Calculated properties

Crystal	Space group	System	Theory	Remark	Result
cuprite (cuprous oxide)	-	P_i defect, in the lowest-energy configuration along its migration path	r2SCAN meta-GGA	a rival form or path lies close; not checked against measurements	lowest principal value of the elastic dipole tensor for q = +1, EF = E_VBM (positive = expansive) 9.0 eV; second-largest principal value of the elastic dipole tensor Pij at q = +1 with the Fermi level at the valence band edge (positive sign for expansion) 9.8 eV; elastic dipole tensor, max. principal value (q = +1, EF at VBM, > 0 for expansion) 10.1 eV
HfZrO4	Pc	Sb on Hf's site, polar orthorhombic phase, Hf and Zr in alternate (001) planes, charge 0, spin 1/2, about C1 symmetry, nucleus: Sb with 6 O at 2.02 to 2.33 Å, part of the defect and with the most spin	PBEsol on HSE06 geometries	this charge is never the stable one; the isotropic part lacks core polarization; in a test radical the isotropic part was over 25% off the all-electron value	A_iso(¹²¹Sb) 13945 MHz; b(¹²¹Sb) (hyperfine convention A∥ = a + 2b) 62.1 MHz
ferroelectric Pca21-phase Hf0.5Zr0.5O2 with uncompensated V_O (1.56% of O sites)	-	0% biaxially strained (111) film, disorder represented by a single Hf16Zr16O63 SQS, concerted polarization flip via Pbcm as the oxygens pass between cations from one side of their plane to the other	r2SCAN+rVV10	-	V‡ per cation site 32.77 Å^3; calculated band gap (at the transition state) 2.16 eV
GaAs (gallium arsenide)	-	Se_As defect, charge +1, atom: Ga with 3 As at 2.43 Å and 1 Se at 2.56 Å, 2.6 Å from the defect	HSE06 ΔSCF on r2SCAN geometries	such values missed their lab check, which had only other elements; one k-point can split like atoms by about 0.3 eV	binding-energy shift of the Ga 2p photoemission peak from its position in the defect-free material 0.58 eV
Ba/Ta co-substituted ZrO2 (monoclinic, P21/c) with cation fractions of 6.25% and 12.5%, respectively	-	zero external stress, random alloy modelled by one Zr26Ta4Ba2O64 SQS	HSE06 on r2SCAN+rVV10 geometries	not checked against measurements	energy of the highest filled state with respect to the polar Pca2_1 phase's, with the anions as the alignment reference -0.16 eV; conduction band minimum relative to that of the polar Pca21 phase (aligned at the anions) -0.03 eV
beta-gallium oxide	C2/m	Ir_Ga defect, charge +1, spin 1/2, on the Ga site with 6 O at a mean 2.00 Å, about Cs symmetry, nucleus: Ga with 4 O at 1.82 to 1.88 Å, 3.37 Å from the atom with the most spin, mean of 2 alike	HSE06 hybrid DFT	the isotropic part lacks core polarization	A_iso(⁶⁹Ga) -15.5 MHz; Ga-69 dipolar hyperfine constant A_dip (A∥ = A_iso + 2A_dip) -0.47 MHz
H migration along a Σ3 [1-10](112) symmetric tilt boundary of bcc-Mo	-	-	DFT (PBEsol)	the same calculation in r2SCAN missed its lab check	relative energy of substitutional H, referenced to the most stable H state there 2.20 eV; E(H_i) − E(most stable H state there) 0.00 eV
zinc blende ZnS	-	As_Zn defect	HSE06 hybrid DFT	a charge may not be stable; the host's gap may be too narrow	(3+/2+) CTL above the VBM 0.17 eV; (3+/2+) CTL below the CBM 3.21 eV; (2+/1+) CTL above the VBM 0.39 eV; (2+/1+) CTL below the CBM 2.99 eV
gallium zinc oxide (amorphous, 5 Ga per 1 Zn)	-	O atom (neighbours Ga at 1.85 Å (which has 4 O), Ga at 1.87 Å (4 O), Zn at 2.00 Å (4 O); 2.5 Å from the defect) at an O vacancy holding one H (charge +1; as H on metal; the missing O was bonded to 2 Ga and 1 Zn; nearest metals Ga at 1.7 Å, Zn at 2.0 Å, Ga at 2.5 Å, Ga at 2.8 Å and Ga at 3.2 Å)	LAK on r2SCAN geometries	such values missed their lab check; a learned potential made the glass	¹⁷O quadrupolar coupling constant C_Q 5.10 MHz; electric field gradient asymmetry parameter 0.46
hexagonal lanthanum oxide	P-3m1	Ge_La-Zr_La complex, charge +2, atom: Zr with 6 O at 2.10 to 2.20 Å, part of the defect	r2SCAN meta-GGA	-	QTAIM atomic charge of Zr in the ground state 2.62 e
amorphous Ga-Zn oxide (Ga:Zn = 2:1)	-	O atom (bonded to 3 Ga; 2.25 Å from the defect) at an O vacancy (charge +2; the missing O was bonded to 2 Ga and 1 Zn; nearest metals Ga at 2.3 Å, Ga at 2.5 Å, Ga at 2.6 Å, Zn at 3.1 Å and Ga at 3.4 Å)	r2SCAN meta-GGA	not checked against measurements; a learned potential made the glass; without the cell's charged background, about 0.2 eV higher per unit of positive charge; with the core hole its sign may differ	O 1s binding energy shift without final-state effects, relative to the O average in the defect-free film 0.38 eV; change in the atom's initial-state O 1s binding energy on introducing the defect 0.02 eV
Si (silicon)	-	Zn_Si-Co_i complex, energetically preferred configuration in each charge state	r2SCAN meta-GGA	the spin is unsure	acceptor ionization energy (0/1-) 0.23 eV; pressure derivative of the (0/-1) level position above the valence-band maximum -3 meV/GPa; pressure coefficient of EC − ε(0/-1) -15 meV/GPa
Ge (germanium)	-	Bi_Ge-P_Ge complex, total magnetic moment 0 μB for q = +2 and 1 μB for q = +1	r2SCAN meta-GGA	one charge is never the lowest (negative U); the pair isn't bound at some charges; from an extrapolated curve; such values missed their lab check	energy released on relaxing charge state +1 from the equilibrium geometry of charge state +2 to its own 0.10 eV; Huang–Rhys factor in charge state +1, starting from the geometry of charge state +2 9.7
an O vacancy in amorphous In-Ga-Zn oxide (In:Ga:Zn = 1:3:2)	-	168-atom sample no. 1	HISS + transition-state theory with r2SCAN prefactors	a learned potential made the glass; not checked against measurements; corrected for the glass's own relaxation	common logarithm of the defect's diffusion coefficient in cm² s⁻¹, charge state +2, 100 °C -25.2; common logarithm of the defect's diffusion coefficient in cm² s⁻¹, charge state +2, 200 °C -20.1; common logarithm of the defect's diffusion coefficient in cm² s⁻¹, charge state +2, 300 °C -16.9; common logarithm of the defect's diffusion coefficient in cm² s⁻¹, charge state +2, 400 °C -14.6
low-cristobalite SiO2(101) (single-silanol coverage: 4.9 nm⁻²)	-	band of the scissor of CH2 bonded to C and Zn (one mode per cell) at the reacting site after the step O-SiMe3* + ZnEt2 → O-ZnEt* + SiMe3Et (earlier: SiMe3(NMe2) binds at O-H and loses NMe2 as HNMe2), supercell cross-section 1.6 nm²	DFT (PBEsol)	not checked against measurements; the product may have lower forms	infrared band strength per cell for out-of-plane polarisation 5.0 km/mol
tetragonal P42/nmc ZrO2 with Ga substituting 12.5% of the cation sites and charge-compensating vacancies on 3.12% of the O sites	-	epitaxial constraint: polar phase (111), biaxial strain 0%, orientation of lowest energy for this phase, 1 SQS, Zr28Ga4O62	DFT (PBEsol)	not checked against measurements; the tetragonal cell is distorted, and is tetragonal only on average	shortest pseudocubic lattice parameter 5.061 Å; second-longest pseudocubic lattice parameter 5.090 Å; longest pseudocubic lattice parameter 5.175 Å